{"formula": "orthorhombic FeRhNi₄", "sg": "Amm2", "xc": "r2SCAN", "remark": "doubtful: it includes the strain energy of another functional's geometry", "formation energy [eV/atom]": -0.06}
{"formula": "tetragonal potassium hexabromostannate", "sg": "I4/m", "case": "lattice parameters set to K₂GeBr₆ values", "xc": "LDA", "electron effective mass [m_0]": 0.35}
{"formula": "monoclinic MnPt₂Pd₈", "sg": "C2/m", "case": "NSP calculation", "xc": "N12", "remark": "doubtful: it includes the strain energy of another functional's geometry", "total energy relative to the ferromagnetically initialized calculation [meV per Mn atom]": 1287}
{"formula": "cubic ordered Mg₀.₅Zn₀.₅Co₂S₄", "sg": "F4̄3m", "case": "(111) in-plane biaxial strain of -3%", "xc": "r2SCAN", "E_strain [meV atom⁻¹]": 21.40, "mean biaxial stress (tension positive) [GPa]": -7.130}
{"formula": "monoclinic C₂H₈N₄O₃", "sg": "P2₁/c", "case": "pressurized to 1.5 GPa", "xc": "r2SCAN+D4", "hole effective mass m_h* harmonically averaged over directions [m_0]": 3.297}
{"formula": "HfVSn2S8", "sg": "P3m1", "case": "spins alternating (0001) planes", "xc": "r2SCAN+D3(BJ)", "DOS near E_F (about ±0.4 eV) [states/eV per atom]": 0.232, "highest spin moment of any atom [μ_B]": 1.464}
{"formula": "BaCuSi2", "sg": "Cmcm", "xc": "r2SCAN", "DOS near E_F (about ±0.2 eV) [states/eV per atom]": 0.416}
{"formula": "cubic La₃TiO", "sg": "Pm3̄m", "xc": "r2SCAN", "DOS near E_F (about ±0.4 eV) [states/eV per atom]": 1.078}
{"formula": "Rh8Cu", "sg": "I4/mmm", "case": "at 12 GPa", "xc": "PBEsol", "volume per atom [Å3/atom]": 12.9}
{"formula": "orthorhombic MnFe₂CoNi", "sg": "Fmm2", "case": "+2% strain applied along the [010] axis", "xc": "PBEsol", "length of lattice vector a [Å]": 2.775, "b-axis lattice constant [Å]": 3.941, "unit cell dimension c [Å]": 19.64, "density [g/cm3]": 8.792, "average nearest-neighbor distance [Å]": 2.400, "shortest Fe–neighbor distance in the first coordination shell [Å]": 2.396}
{"formula": "Pd2CoSn4", "sg": "C2/m", "xc": "r2SCAN", "DOS near E_F (about ±0.2 eV) [states/eV per atom]": 0.443}
{"formula": "monoclinic C₂H₈N₆NiS₂", "sg": "P2₁/c", "case": "pressurized to 4 GPa", "xc": "LDA", "calculated lowest direct band-gap energy E_dir [eV]": 1.449}
{"formula": "tetragonal Ba₂Pt₃HgSn₄", "sg": "P4̄m2", "xc": "r2SCAN", "volume per atom [Å3/atom]": 25.2}
{"formula": "tetragonal HfIrGa₅", "sg": "P4/mmm", "xc": "PBEsol", "calculated energy gap [eV]": 0.00}
{"formula": "rhombohedral AcCd₂BiO₆", "sg": "R3", "xc": "MACE-MPA-0 (machine-learned potential)", "formation energy [eV/atom]": -1.74}
{"formula": "orthorhombic Rh₂Co₃", "sg": "Fmmm", "case": "pressurized to 5 GPa", "xc": "PBEsol", "length of lattice vector a [Å]": 2.639, "b-axis lattice constant [Å]": 4.311, "unit cell dimension c [Å]": 20.91, "density [g/cm3]": 10.68, "average nearest-neighbor distance [Å]": 2.412}